Simulation summary

* CaFe2P2 (I4/mmm), (101) surface, 10.7 Å film: r²SCAN (remark: doubtful) DOS within ~0.2 eV of EF 0.767 states/eV per atom
* CuO (P42/mmc): PBEsol DOS within ~0.2 eV of EF 0.557 states/eV per atom, Fermi-surface average of vF 2.983 10⁵ m/s